DFT results

optB88-vdW//rev-vdW-DF2 gives the reaction RuF* → Ru* + F* on Ru(0001) precovered with 7.9 SiF per nm² (surface cell area 1.02 nm²) (remark: this method puts whole depositions too far uphill; the layer rearranges into a lower form than its reference; the layer has a lower arrangement that the search missed; the search may have missed a lower arrangement of the layer) a ΔE_rxn (species adsorbed separately) of -0.04 eV.

r²SCAN+rVV10//rev-vdW-DF2 predicts that the elementary step *Mo(acac)2 → *Mo(acac) + *acac on the Mo(110) facet (acac: acetylacetonate) (remark: this method puts whole depositions too far uphill) has a ΔE_rxn (species adsorbed separately) of 0.39 eV.